DFT results

When AlH(N(CH₃)₂)/Ni₂Al₃(101̄1) (Al-terminated) is calculated with optB88-vdW//rev-vdW-DF2 (remark: the same calculation in rev-vdW-DF2 missed its lab check), the formation energy ΔE_f with respect to solid aluminum and gaseous CH₄, NH₃ and H₂ is 0.05 eV.

We ran optB88-vdW//rev-vdW-DF2 on Ir(CH2CHCHCH2)Cp adsorbed on Ir(111) precovered with 5.6 CO per nm² (1.61 nm² cell) (remark: the same calculation in rev-vdW-DF2 missed its lab check on clean surfaces) and found that its formation energy (against Ir(CH2CHCHCH2)Cp(g)) is -1.20 eV and its weakening of adsorption relative to the clean surface (positive if weaker) is -0.13 eV.